Calculated properties

Ag1 Ti1 Zr1 (space group P4/nmm, No. 129); WC; calculated band gap 0.00 eV
Al1 O3 Pb1 (space group P$\bar{3}$1m, No. 162); PBEsol; calculated band gap 0.19 eV